DFT results

AuSn3Sb2 (I4/mmm); r2SCAN; cell parameter a 4.241 Å; c-axis length 17.94 Å
Pd4PtTa2 (C2/m), (001) slab, 12.6 Å film; r2SCAN; surface energy γ 2.52 J/m2
PtSn2Se6 (C2/m), 2D sheet, 1 layer; r²SCAN+rVV10; cleavage energy E_cl 0.30 J/m2
NaRbO (P4/nmm), (100) slab, 8.1 Å film; PET-MAD-S 1.6 (machine-learned potential); surface energy γ 0.38 J/m2
rock-salt SnTe (Fm-3m), Nb substituting for Sn, 1 in 16; r2SCAN; theoretical HOMO-LUMO energy gap ΔE_HL 0.000 eV
HgZrS2 (R-3m); HSE06; V/N 27.8 Å³ per atom
Sr5CaZn6 (C2/m), La substituting for Sr (site 3 of 3), 1 in 15; HSE06; near-Fermi-level density of states (DOS, window half-width ≈ 0.4 eV) 0.615 states/eV per atom
BaSrMgTaO6 (F-43m), neutral Mg-on-Sr antisite, 40-atom cell, from the pure elements; SevenNet-l3i5 (machine-learned potential); energy of formation 2.19 eV
SnGaAg2Se4 (I-4), Mn_Ag (site 1 of 2), 1 in 10; r2SCAN; near-Fermi-level density of states (DOS, window half-width ≈ 0.4 eV) 0.213 states/eV per atom; spin polarisation of the electronic states near the Fermi level 24.67 %; net spin magnetization integrated over the cell 3.022 Bohr magnetons; largest on-site spin moment 4.271 Bohr magnetons
In3CuLa (I4mm), (100) slab, 9.0 Å film; WC (remark: doubtful); near-Fermi-level density of states (DOS, window half-width ≈ 0.2 eV) 0.647 states/eV per atom
Zn8IrMg3 (P3m1), Mn_Mg (next to 4 Mg and 12 Zn), 1 in 9; MS-B86bl (remark: doubtful: it includes the strain energy of another functional's geometry); substitution energy 0.11 eV
ordered Mg1.5Cd0.5SnO3 (Pm), v_O (q = 0) (site 4 of 6), 24-atom cell; MS1; net spin magnetization integrated over the cell 0.000 Bohr magnetons; largest on-site spin moment 0.000 Bohr magnetons
ZrFe2SrO6 (Pmn21); rigid-ion Morse (force field) (remark: not the ground state); lowest ω_opt(Γ) (< 0 if imaginary) 86.21 cm⁻¹
VGdO4, (100) surface slab, about 7 Å thick, with Se for the outermost O; r2SCAN; IP 5.81 eV
FeGa3 (P42/mnm), Pb substituting for Ga (2-fold site), 8.33% Pb; PBEsol; net spin magnetization integrated over the cell 0.930 Bohr magnetons; largest on-site spin moment 0.321 Bohr magnetons
ZrRuCoGa (F-43m), neutral Zr-on-Ga antisite, 32-atom cell, from the pure elements; r2SCAN; energy of formation 0.87 eV
SnPd2Sc2 (R-3m); rMS-RPBEl (remark: doubtful: it includes the strain energy of another functional's geometry); formation energy from the elements -0.88 eV atom⁻¹
AgZnGa (P3m1); OFR2; near-Fermi-level density of states (DOS, window half-width ≈ 0.2 eV) 0.315 states/eV per atom; average electron speed at the Fermi level 10.20 10⁵ m/s
LaTeSe2O (P4/nmm), (100) slab, 8.2 Å film; BEEF-vdW; near-Fermi-level density of states (DOS, window half-width ≈ 0.2 eV) 0.452 states/eV per atom
NbLuO4 (C2/m), (001) slab, 13.5 Å film; CHGNet 0.3.0+D3(BJ) (machine-learned potential); surface energy γ 1.08 J/m2
Cu4Ag2Ni (I4mm), (100) slab, 6.9 Å film; LDA (remark: doubtful: it includes the strain energy of another functional's geometry); surface energy γ 1.87 J/m2
EuRbO2 (R-3m), v_Eu (q = 0), 28-atom cell; r2SCAN; near-Fermi-level density of states (DOS, window half-width ≈ 0.4 eV) 0.482 states/eV per atom; spin polarisation of the electronic states near the Fermi level 99.88 %; net spin magnetization integrated over the cell 33 Bohr magnetons; largest on-site spin moment 5.839 Bohr magnetons
InGa2N2As (Imm2), (010) surface, 3.6 Å film; vdW-DF3-opt2; surface energy γ 0.62 J/m2
Ni4ZrHf2Ge2Si2 (Imm2); GAM; theoretical bandgap 0.00 eV